arsenic-doped 2H-MoSe<sub>2</sub> (P63/mmc) at a doping concentration of 2.0×10²¹ cm⁻³ (6.25% of Se sites) (bulk layered crystal, periodic array of neutral dopants, at the undoped r2SCAN+rVV10 lattice, no spin-orbit coupling) was studied in r2SCAN on r2SCAN+rVV10 geometries (remark: not checked against measurements), where its energy of the conduction valley at 0.25 of the way from K to H relative to the band edge (undoped host) equals 0.179 eV, its change on doping in the energy of the conduction valley at 0.25 of the way from K to H relative to the band edge equals 0.007 eV, its depth of the valence valley at K below the valence band edge (undoped host) equals 0.323 eV and its change on doping in the depth of the valence valley at K below the valence band edge equals 0.170 eV.

Within LAK on r2SCAN geometries, an H atom (neighbours In at 1.81 Å (which has 5 O), In at 2.11 Å (4 O); nearest O at 2.63 and 2.69 Å) at an O vacancy holding one H (charge 0; as H on metal; the missing O was bonded to 3 In and 1 Ga; nearest metals In at 1.8 Å, In at 2.4 Å, Ga at 2.5 Å, In at 3.5 Å and In at 3.6 Å) in a-InGaZnO (In:Ga:Zn = 2:1:1) (remark: a learned potential made the glass; this form is never the stable one in HSE06) is found to have a s contribution to the local spin moment in the PAW sphere of 0.004 electrons.

Within r2SCAN on r2SCAN+rVV10 geometries, one He atom in OH-containing amorphous SiO<sub>2</sub> (OH/Si molar ratio 1/6, cell composition Si<sub>36</sub>O<sub>75</sub>H<sub>6</sub>) (at one cell's bottleneck, centred 2.49 Å from the nearest atom of the undisturbed glass, closest contact He to O 2.55 Å) (remark: not checked against measurements; the glass is a bond-switching model) is found to have a permeation barrier (highest point on the lowest-barrier path through the glass, relative to the free gas) of 0.09 eV and an energy barrier for diffusion along the easiest path through the glass (highest point minus lowest-energy site) of 0.11 eV.

the aqueous cleavage of the Ga-O bond of [Ga(OH)3-OSi(OH)3]⁻ (a cluster model of a silicate of Ga) by acid hydrolysis with H3O⁺ (3 further explicit waters, etchant at 1 mol/L, hydrolysis) was studied in LC-ωPBE-D3(BJ)/SMD//B3LYP-D4 (remark: this method missed its lab check; the change with temperature is unreliable; the metal has fewer neighbors than in many solids, so may react far more easily than its film; the metal may hold too few waters; ωB97M-V's barriers on metals are below measured ones; forms with a further bridge, which can be much lower, were left out), where its log₁₀(k<sub>TST</sub>/s⁻¹) per bond (80 °C, [etchant] = 1 M) equals 7.6 and its log₁₀(k<sub>TST</sub>/s⁻¹) per bond (160 °C, [etchant] = 1 M) equals 7.7.

Within PBEsol on HSE06 geometries, a titanium-on-silicon substitution paired with a vacant nitrogen site in β-N<sub>4</sub>Si<sub>3</sub> (charge -2, spin 1/2, on the N site with 3 Si at a mean 1.74 Å, about Cs symmetry, nucleus: Si with 4 N at 1.67 to 1.75 Å, 2.99 Å from the atom with the most spin, mean of 2 alike) is found to have an integrated spin magnetization in the atom's Voronoi volume of 0.003 electrons.

the Mo_2 cluster on a 1T-SnS<sub>2</sub> monolayer (unreacted with the surface) was studied in r2SCAN+rVV10 (remark: this method missed its lab check; rests on an intact structure that is metastable against reacting with the surface; the flat form isn't level), where its energy of the heaped or upright form less the flat-lying form equals 0.58 eV.

two H trapped at one O vacancy in amorphous In–Ga–Zn–O with an In:Ga:Zn cation ratio of 1:1:2 was studied in DFT-HSE06 (remark: a learned potential made the glass; not checked against measurements), where its site-to-site variation (standard deviation) of the reaction energy per H, vacancy (q = 0) filled from H<sub>2</sub> gas to give the filled vacancy (q = 0), Fermi level at CBM equals 0.18 eV and its site-to-site variation (standard deviation) of the reaction energy per H, vacancy (q = +2) filled from H<sub>2</sub> gas to give the filled vacancy (q = 0), Fermi level at CBM equals 0.25 eV.

Within PBEsol ΔSCF on r2SCAN+rVV10 geometries, an S atom (bonded to 2 H, and to Ir of the surface) of intact adsorbed H2S on bare Ir(111) (coverage 0.98 per nm²) (remark: not checked against measurements; at best metastable, as a reacted form is lower) is found to have a shift in S 2p3/2 core ionisation energy (binding energy plus adsorbate-free surface work function) relative to sulfur attached to 2 H in H<sub>2</sub>S gas of -0.71 eV.

An In atom (with a share of the trapped electrons; neighbours O at 2.06, 2.15 and 2.16 Å; nearest metal In at 2.87 Å; 1.28 Å from the defect) at an O vacancy holding one H (charge -1; as H on metal; the missing O was bonded to 2 In and 2 Zn; nearest metals In at 1.3 Å, In at 1.7 Å, In at 2.8 Å, Zn at 3.8 Å and Ga at 3.8 Å) in a-InGaZnO (In:Ga:Zn = 3:1:2) was studied in DFT-r2SCAN (remark: not checked against measurements; a learned potential made the glass; metals trap two of the electrons, and in HSE06 such forms are almost never as stable as charge +1; without the cell's charged background, about 0.2 eV higher per unit of positive charge; with the core hole its sign may differ), where its In 1s binding energy shift in the initial-state approximation, relative to the In mean in the pristine film equals 0.06 eV and its In 1s binding energy shift in the initial-state approximation, relative to the same atom without the defect equals 0.36 eV.

As substituting for Si at the coincidence interface of tetragonal MoSi2(110) with β-Si3N4(0001) (one solute atom per 0.53 nm², matched at 3:1 surface cells, rotated by 29.9°, Si3N4 strained by 3.1% and 2.8%) was studied in RPBE (remark: the same calculation in r2SCAN missed its lab check; an idealized interface, with no sites tried inside the Si3N4; the fracture surfaces are metastable), where its Δ(2γ_int) per solute atom in the Rice-Wang model, solute on the MoSi<sub>2</sub> fracture surface (negative = embrittling) equals 0.04 eV.

Within DFT-HSE06, F on O's site in amorphous In2O3 (at an O site originally bonded to In at 2.07 Å, In at 2.08 Å, In at 2.14 Å) (remark: a learned potential made the glass; not checked against measurements; one site in one model) is found to have an O vacancy filling energy relative to ½F<sub>2</sub> (q = 0 empty, q = +1 filled, E<sub>F</sub> at the CBM, negative if exothermic) of -5.08 eV and an O vacancy filling energy relative to ½F<sub>2</sub> (q = +2 empty, q = +1 filled, E<sub>F</sub> at the CBM, negative if exothermic) of -4.00 eV.

AlH2(iPr-amd) adsorbed on Al/Ni-terminated NiAl(110) (iPr-amd: N,N'-diisopropylacetamidinate) was studied in detailed balance with unit sticking on optB88-vdW//rev-vdW-DF2 (remark: the same calculation in rev-vdW-DF2 missed its lab check on binding energies), where its log10 of the thermal desorption rate constant k<sub>des</sub> in s⁻¹ at 200 °C equals -4.9, its log10 of the thermal desorption rate constant k<sub>des</sub> in s⁻¹ at 300 °C equals -0.9 and its log10 of the thermal desorption rate constant k<sub>des</sub> in s⁻¹ at 400 °C equals 1.9.

the transition state of the gas-phase ligand exchange TaCl5 + Al(N(CH3)2)3 → Ta(N(CH3)2)Cl4 + Al(N(CH3)2)2Cl (singlet path, step 2 of 2) was studied in ωB97X-D3(BJ), where its r_Al–Cl (bond formed during the reaction) equals 2.33 Å and its Mayer bond order of the Al–Cl bond formed in the reaction equals 0.59.

A lead-on-tin substitution in ordered inverse spinel O<sub>4</sub>SnZn<sub>2</sub> (P4<sub>1</sub>22, No. 91) (with the pure elements as reservoirs) was studied in r2SCAN with HSE06 band edges (remark: not checked against measurements), where its defect formation enthalpy with the Fermi energy at midgap equals 2.83 eV and its preferred defect charge q with the electron chemical potential at mid-gap equals 0.00 e.

Within transition-state theory on optB88-vdW//r2SCAN+rVV10, the reaction Mo(NtBu)2(NMe2)2 → Mo(NtBu)(NMe2)2* + NtBu* (Mo(NtBu)2(NMe2)2 = bis(tert-butylimido)bis(dimethylamido)molybdenum) at a full inhibitor layer of pyridine (bound by pyridine → C5H4N* + ½ H2; 4.7 per nm²) on bare (110) face of tungsten (1.48 nm² cell, gas at 10 Pa) (remark: not checked against measurements; a surface atom is drawn up, over an unknown barrier; from a constrained structure, not a true saddle; with estimated vibrations) is found to have a log10 of the rate constant from the adsorbed state in s⁻¹ at 250 °C of -47.3.

Within transition-state theory on r2SCAN+rVV10, the reaction MoO2Cl2 → MoO2Cl* + Cl* at a full inhibitor layer of methanesulfonic acid (bound by MeSO3H → CH3SO3* + ½ H2; 5.9 per nm²), less one molecule per cell, on bare (110) face of molybdenum (1.54 nm² cell, gas at 10 Pa) (remark: not checked against measurements; its electronic state is in doubt; the inhibitors move aside, over an unknown barrier; the reference layer relaxed to a lower form; with estimated vibrations) is found to have an E<sub>a</sub>(from adsorbed state, 400 °C) in the Arrhenius rate law of 0.61 eV, a log10(ν / s⁻¹) of the reaction out of the adsorbed state at 400 °C of 13.2, a log10 of the rate constant from the adsorbed state in s⁻¹ at 400 °C of 8.6, a decadic logarithm of the reverse reaction rate constant, k in s⁻¹, at 400 °C of 12.6 and a log10(r<sub>fwd</sub> / s⁻¹) per site at 400 °C, reverse reaction neglected of 3.7.